DFT results

P solute atom at the [001] symmetric tilt Σ5 (310) grain boundary in face-centred cubic Ir, A = 0.94 nm² per solute / DFT (r2SCAN) (remark: not checked against measurements) / FS segregation energy with the solute staying at the site exposed by cleavage, substitutional site in bulk Ir as zero (negative = bound) -4.06 eV